Calculated properties

compound	space group	theory	remark	ΔHf [eV atom⁻¹]
Ge2ClF5	I4mm	HSE06 hybrid DFT	-	-2.0
BaZrN2	P4/nmm	r2SCAN meta-GGA	-	-1.6
Zr4AlSn	I422	PET-OMat-S (machine-learned potential)	-	-0.4
BaCu2Ga	R-3m	HSE06 hybrid DFT	-	-0.3
ScInPbI6	P312	PET-OMat-S (machine-learned potential)	-	-1.0
K2ThSnS4	P2/m	r2SCAN meta-GGA	-	-1.6
HgTl2PbCl4	C2/m	r2SCAN meta-GGA	-	-1.1
ZrTeS4	P2/m	DFT-LDA	doubtful: it includes the strain energy of another functional's geometry	-0.8
Ga4BAs4Sb	R3m	r2SCAN meta-GGA	-	-0.2
Lu2Si2O7	Fd-3m	GGA-PBEsol	-	-3.2
InHfZn	I4mm	r2SCAN meta-GGA	-	-0.1
CsSrSb	P4/nmm	HSE06 hybrid DFT	-	-0.9
Li2SiSeS2	Cc	GGA-PBEsol	-	-1.0
Zr2Rh3Si	R-3m	HSE06 hybrid DFT	doubtful: it includes the strain energy of another functional's geometry	-1.1
Tl2NaInF6	I4/m	SevenNet-l3i5 (machine-learned potential)	-	-2.4
NbRh2	Cmmm	r2SCAN+SOC	-	-0.6
Na2TaSBr5	I4mm	PET-OMat-S+D3(BJ) (machine-learned potential)	-	-1.3
Ba2ScSnO6	Fm-3m	OFR2	-	-2.7
KMg4Sb3	R-3m	r2SCAN meta-GGA	-	-0.6
Sc3C2	R-3c	GGA-PBEsol	-	-0.5
RbNaLi2Te2	P4mm	r2SCAN meta-GGA	-	-1.2
Mg2IrAl3	P63/mmc	r2SCAN meta-GGA	-	-0.5
GaAl3InBAs6	Cm	GAM	-	0.2
Nb2Ni4Al3Ge3	I4/mmm	r2SCAN+rVV10	-	-0.3
Pt2CuAl	P4/mmm	HSE06 hybrid DFT	doubtful: it includes the strain energy of another functional's geometry	-0.8
MoZn	P21/m	PET-MAD-S 1.6 (machine-learned potential)	-	0.0
Ba2HfPtO6	Fm-3m	MS0	-	-2.7
AlW2C2	Immm	r2SCAN meta-GGA	-	0.1
KVBr4Cl2	I-4m2	r2SCAN meta-GGA	-	-1.3
La3SbTe2	Immm	HSE06 hybrid DFT	-	-1.8
Cd3ZnSe4	R3m	r2SCAN meta-GGA	-	-0.8
Au2CdSiS4	I-42m	DFT-LDA	-	-0.4